PW6B95-D3(BJ)//ωB97X-D3(BJ) gives the product complex of the gas-phase ligand exchange W((CH3)3CN)2(N(CH3)2)2 + Si2H6 → WH((CH3)3CN)2(N(CH3)2) + CH3N(CH3)SiH2SiH3 (singlet state) (remark: not checked against measurements) a H − H(separated reactants) at 298 K of -8.9 kJ/mol.
B3LYP-D4/C-PCM predicts that the first intermediate in the aqueous cleavage of the Si-O bond of SiF3-OSiH3 (a cluster model of SiO2) by acetic acid (3 further explicit waters, etchant at 1 mol/L, associative path; at this point: adduct) has a length of the Si–O bond to the leaving group of 1.639 Å.
DFT (r2SCAN) gives a phosphorus interstitial in InP (charge +3, Td symmetry, local vibrational mode: the 2nd highest of 2 found about its light atoms, mostly of atoms other than the defect's P, in a phonon gap) (remark: its lab check passed, but had no case like this; further local modes may be missing; may depend on the cell's size and k-points) a harmonic vibrational frequency of 245 cm^-1.
r²SCAN ΔSCF on r²SCAN+rVV10 geometries predicts that a surface Cu atom (bonded to H and 8 Cu; level with the adsorbate-free surface's top heavy atom; one of 4 alike) beside reacted HBr (split into Br (on Cu) and H (on Cu)) on bare Cu(100) (coverage 0.99 per nm²) (remark: other products may be lower) has a Cu 2p3/2 BE (vs. E_F, one-point calibration to experiment) of 932.64 eV, a Cu 2p3/2 CLS relative to the substrate component of -0.17 eV, a Cu 2p3/2 CLS in the initial-state approximation, relative to the substrate peak of -0.42 eV and a ΔBE_final(Cu 2p3/2) vs. substrate peak of 0.25 eV.
DFT (r2SCAN) gives near-interface Al_In in an a-Al2O3/a-In3GaZn2O8 stack (interface 1, depth 2.3 Å into a-In3GaZn2O8, 5 oxygen neighbors) (remark: one site in one model; a metastable level in HSE06; the glass itself may hold the carrier; involves a charge at which the stack's own anions bond to each other; the same calculation in HSE06 missed its lab check) a thermodynamic transition level ε(+2/+1) relative to the valence band maximum of amorphous In3GaZn2O8 of 0.00 eV.
optB88-vdW//rev-vdW-DF2 predicts that the reaction HCOOH* → CHOH* + O* on Ru(0001) precovered with 1.3 DMPD per nm² (1.59 nm² cell, dmpd: 2,4-dimethylpentadienyl) (remark: not checked against measurements; an adsorbed state may be short-lived) has a reaction energy with each species adsorbed separately of -0.29 eV.
PBEsol + harmonic transition-state theory on rescaled r²SCAN geometries and vibrations predicts that bromine diffusing interstitially in TiSi [Pnma, no. 62] (Br on the Si site with that atom kicked out in the ground state, along the fastest diffusion direction, [010], at 1 bar Br2, assuming a dilute solution and no compound formation) (remark: not checked against measurements; the lowest interstitial has a host atom off its site, which may take a high barrier to reach; in the undisturbed crystal it would dissolve less, bind to vacancies more strongly and perhaps move faster; the small cell strains the interstitial, raising its energy; the small cell strains the saddle, raising its energy; one saddle of the network is mostly a move of host atoms, with an assumed prefactor; reaching this path from the most stable site may cost more) has a common logarithm of the permeability coefficient in atoms per metre per second at 100 °C of -83.4, a common logarithm of the permeability coefficient in atoms per metre per second at 400 °C of -38.7 and a common logarithm of the permeability coefficient in atoms per metre per second at 800 °C of -17.9.
PBE0-D3(BJ)/SMD//B3LYP-D4 with 12 explicit outer waters gives the reaction [Ru(NO3)(H2O)5]⁺ + NO3⁻ ⇌ [Ru(NO3)2(H2O)4] + H2O in water (ligand, in any protonation state: nitrate) (remark: the same calculation in ωB97M-V/SMD missed its lab check; the method's mean absolute error on like measurements is 3.3 log units) a log K for binding at 25 °C of 0.6.
PBEsol on r²SCAN geometries gives Re on Mo's site in Mo3Si [Pm-3n] (rich limits set by the pure elements or spontaneous vacancies, ignoring other compounds) (remark: not checked against measurements) a Re impurity formation energy in the Mo-rich limit, referenced to bulk Re of 0.48 eV and a Re impurity formation energy in the Si-rich limit, referenced to bulk Re of -0.01 eV.
DD-PBE0 on HSE06 geometries predicts that a platinum atom occupying a zirconium lattice site in monoclinic ZrO2 [P21/c, no. 14] (charge +1, spin 1/2, about C1 symmetry, nucleus: Pt with 6 O at 1.93 to 2.10 Å, part of the defect, 1.93 Å from the atom with the most spin) (remark: transition-metal guests' couplings missed their lab check; the orbital term is left out, and may be large) has a ¹⁹⁵Pt dipolar hyperfine constant A_dip (A_∥ = A_iso + 2A_dip) of -137 MHz.
r²SCAN ΔSCF on r²SCAN+rVV10 geometries gives a surface Hf atom (bonded to 6 O, and to N of the adsorbate; 1.6 Å below the adsorbate-free surface's top heavy atom) beside the adsorbed product of the step O-Ta(NMe2)4* + H2O → O-Ta(NMe2)3(OH)* + HNMe2 (earlier: Ta(NMe2)5 binds at O-H and loses NMe2 as HNMe2) on hydroxylated monoclinic HfO2(-111), with 2.3 terminal OH and 2.3 bridging OH per nm² (coverage 0.76 per nm²) (remark: its lab check passed, but had no case like this; its calibration, in a metal, may not carry over; the product may have lower forms; less sure for a transition metal in a compound) a Hf 4f7/2 core ionization energy (relative to the vacuum level of the surface with no adsorbate, calibrated using one experimental peak) of 21.23 eV.
r²SCAN on r²SCAN+rVV10 geometries gives an O atom (in OS; bonded to S, and to Ti of the surface) of reacted SOCl2 (split into OS (on Ti) and 2 × Cl (on Ti)) on clean (100) surface of TiN (at a coverage of 0.86/nm²) (remark: other products may be lower) an atoms-in-molecules (AIM) charge on O in the ground state of -1.10 e, a Q_Bader of O (final state, incl. core-hole charge) of -0.73 e and an adsorbate Bader electron gain in the core-hole state (overstates charge transfer) of 0.75.
transition-state theory on RPBE//r²SCAN+rVV10 predicts that the ligand transfer F* + HCOOH → HCOO* + HF, which hands HCOO to a top Mg atom (originally bonded to 5 F) on MgF2(110) (1.58 nm² slab cell) (remark: r2SCAN+rVV10 missed its lab check on barriers; a lower path may exist) has a log10 of the rate per vacant site in s⁻¹ for barrier crossing from the gas phase, 1 Torr and 350 °C of -4.1, a log10(k/s⁻¹) from the adsorbed state at 150 °C of -4.3, a log10(k/s⁻¹) from the adsorbed state at 250 °C of -1.1 and a log10(k/s⁻¹) from the adsorbed state at 350 °C of 1.1.
LAK on r²SCAN+rVV10 geometries predicts that Sb-doped 2H-MoSe2 (P63/mmc) with 1% of Se sites substituted (3.2×10²⁰ cm⁻³) (periodically doped bulk layered solid, neutral dopants, cell held at the pristine r2SCAN+rVV10 size and shape, no spin-orbit interaction) (remark: not checked against measurements) has a Fermi energy measured down from the top of the valence band in the dopant-free host with as many holes and a uniform neutralizing background of 0.182 eV.
r²SCAN+rVV10 predicts that the reaction O-Mn(iPr-amd)* + H2O → O-Mn(OH)* + HiPr-amd (co-reactant's ligand exchange; following O-H* + Mn(iPr-amd)2 → O-Mn(iPr-amd)* + HiPr-amd; the grafted Mn is bonded to one O and one OH of the surface; iPr-amd = N,N'-diisopropylacetamidinato) on α-cristobalite SiO2(101) terminated by 4.9 non-geminal single silanol groups per nm² (in-plane supercell area 1.63 nm²) has a length of the newly formed Mn-O bond in the product of 1.90 Å.
r²SCAN + T-matrix predicts that a lithium atom occupying an indium lattice site in bixbyite In2O3 [Ia-3, no. 206] (In position of site symmetry C2, defect charge -2) (remark: not checked against measurements; the defect's scattering is probably a little low; a charged defect's resonance can depend on the cell's size; the change in the bonds probably reaches beyond the atoms calculated; rough, as an atom is too loosely held to be harmonic) has a lowest frequency of resonant phonon scattering, identified from phase shifts, sharp or broad of 3.9 THz.
LC-ωPBE-D3(BJ)/SMD//B3LYP-D4 predicts that the aqueous oxidation of the Si-Si bond of SiH3-SiH3 (a cluster model of silicon) by H2O2 (2 further explicit waters, etchant at 1 mol/L, multistep oxidation) (remark: this method missed its lab check) has an effective activation Gibbs energy at 25 °C (maximum rise above the lowest preceding minimum, reactants included) of 132.2 kJ/mol and a log10 of the Eyring rate constant per bond (s⁻¹) at 25 °C and 1 M etchant of -10.4.
HSE06 on r²SCAN geometries predicts that a Zn atom (bonded to 5 O at 1.94 to 2.23 Å) in amorphous In-Ga-Zn-O (In:Ga:Zn = 1:2:1) (undefected host, quenched structure no. 5) (remark: such values missed their lab check; a learned potential made the glass) has an electric quadrupole interaction constant C_Q(⁶⁷Zn) of -14.0 MHz.
r²SCAN+rVV10 gives the etch step (*Ge)2(*GeH)Ge• + CH2F2(g) → (*Ge)2(*GeH)GeF + CH2F(g) (the dangling bond taking F from CH2F2) on Ge(100)-(2×1), with one H on each dimer atom (1.28 nm² cell) a zero-point energy correction to the barrier relative to the adsorbed reactant of -0.10 eV, a zero-point energy correction to the TS energy with respect to the isolated reactants of -0.08 eV, a zero-point vibrational energy (ZPVE) correction to the pre-reaction adsorption energy of 0.02 eV and a ΔZPE of reaction (isolated reactants to isolated products) of -0.16 eV.
HSE06 ΔSCF on r²SCAN geometries gives Li on Mg's site next to Ti on Mg's site in MgO [Fm-3m] (charge +1, atom: O with 1 Ti at 1.93 Å, 4 Mg at 2.10 to 2.26 Å and 1 Li at 2.25 Å, 1.9 Å from the defect) (remark: such values missed their lab check) an O 1s XPS chemical shift relative to the defect-free host of 0.89 eV.
PBE0-D3(BJ)/SMD//B3LYP-D4 predicts that the aqueous Si(SiH3)3-SiH3 + H2O reaction assisted by H3PO4 (Si–Si cleavage in a cluster model of silicon) (extra explicit waters: 3, etchant: 1 M, mechanism: associative) (remark: this method missed its lab check) has a ΔG of the reactant complex vs. separated reactants (25 °C) of 25.6 kJ/mol, a Gibbs free energy of the first intermediate (adduct) relative to the separated reactants at 25 °C of 151.4 kJ/mol, a ΔG(TS2, Si–Si cleavage) vs. separated reactants at 25 °C of 164.9 kJ/mol, a Gibbs free energy of the second intermediate (bond cleaved, new group on the central atom) relative to the separated reactants at 25 °C of 153.9 kJ/mol and a free energy of the product complex with respect to the isolated reactants at 25 °C of 7.6 kJ/mol.
DFT (PBEsol) gives chromium at the coincidence-lattice interface of molybdenum (110) with the tantalum-terminated (0001) face of WC-type TaN (solute coverage 1 atom per 1.05 nm², 15:14 coincidence cell, 0.4° rotation, TaN strained 1.4% and -0.7%) (remark: not checked against measurements; an idealized interface, with no sites tried inside the TaN) a min E_seg vs. substitutional solute in bulk Mo (E_seg < 0: segregation favored) of -0.01 eV.
DFT (r2SCAN) predicts that an O atom (bonded to 1 Ga and 2 Zn at 1.86 to 1.93 Å) in amorphous ternary oxide containing gallium and zinc in a mole ratio of 2 to 1 (undefected host, quenched structure no. 3) (remark: such values missed their lab check; a learned potential made the glass) has a ¹⁷O quadrupolar coupling constant C_Q of 4.13 MHz and an asymmetry parameter η of the electric field gradient tensor of 0.84.
HSE06 on r²SCAN geometries gives Te-doped Si3Ge (P-4m2, 1.04% of Si sites substituted, 3.8×10²⁰ cm⁻³) (chemically ordered alloy, supercell of neutral dopants, mm2 dopant site with 2 Si and 2 Ge nearest neighbors, lattice constants from undoped r2SCAN, SOC not included) (remark: not checked against measurements; another form is close in energy, and other methods may prefer it; its carriers are neither clearly free nor bound) an impurity potential seen by electrons 0.21 eV from E_C at a crystal momentum transfer of 0.57 Å⁻¹ (rms matrix element × V_cell) of 29 eV Å³.
hybrid DFT (HSE06) gives a Ge dangling bond (backed by two Si and one Ge) with added SH near the interface of SiO2 on relaxed Si0.5Ge0.5(001) (Si0.5Ge0.5 side of interface 1, d = 0.9 Å) (remark: one site in one model; shallow levels aren't counted; a lower structure may be missing) a charge state stable throughout the band gap of Si0.5Ge0.5 of 0.00 e.
r²SCAN+rVV10 with HSE06 band edges gives K on Ga's site in zinc-blende GaSb [F-43m] (remark: a further charge may be stable) a most positive thermodynamically stable charge state of 0.00 e and a lowest thermodynamically stable charge state of -2 e.
rev-vdW-DF2//r²SCAN+rVV10 gives ZrCl4 on fluorinated wurtzite ZnO(0001) (5.6 bridging F/nm²) (non-dissociative adsorption, θ = 0.92 nm⁻²) (remark: not checked against measurements; the slab has an unscreened polarization field; at best metastable, as a reacted form is lower in r2SCAN+rVV10; a bond of the surface opens) an E_slab+ads − E_slab − E_ads,free of -2.53 eV.
r²SCAN+rVV10 gives the reaction Mg-O + NH3 → Mg-NH2 + H-O of one molecule with one Mg-O bond in CaMgSi2O6 in the amorphous state (at one 1.97 Å bond picked for a low product, with the attacked Mg bonded to 4 O, and the leaving O to 1 Si and 2 Mg at angles of 112° and 125° to the bond, before the molecule comes) (remark: a learned potential made the glass) a partial charge of the attacked magnesium from Bader analysis of 1.68 e and a Bader charge on the leaving O atom of -1.64 e.
TASK on r²SCAN geometries gives ZnO (P63mc) with Pb on 1.39% of the Zn sites (5.9×10²⁰ cm⁻³) (periodic array of neutral dopants, at the undoped r2SCAN lattice, no spin-orbit coupling) (remark: not checked against measurements; other states lie between the host-like edges) a calculated bandgap shift upon doping, measured between the host-like band edges of 0.201 eV.
CCSD(T)//ωB97X-D3(BJ) gives the gas-phase dissociative electron attachment e⁻ + PPhCl2 → PCl2⁻ + Ph (remark: not checked against measurements) a thermochemical threshold at 0 K of 1.83 eV.
rev-vdW-DF2 gives the reaction Ir(CH2CHCH2)(CO)3* → Ir(CH2CHCH2)(CO)2* + CO* on Ir(100) (remark: it probably has a faster way to split) a d_TS(Ir-C), breaking bond of 2.50 Å, an imaginary frequency of the transition state (magnitude, rigid slab) of 112 cm^-1, a transition-state net Bader charge of the adsorbate of -0.26 e and a zero-point energy correction to the forward activation energy of -0.03 eV.
RPBE on rescaled r²SCAN geometries predicts that a single N atom inserted into amorphous Ti35Si22N43 (in one cell, at the most stable site, with nearby atoms Si 1.73, Ti 2.03, Ti 2.06, Ti 2.28, Ti 2.31 Å away, without zero-point energy) (remark: not checked against measurements; a learned potential made the glass) has a solution energy per atom at the most stable site relative to N2 gas of -1.77 eV.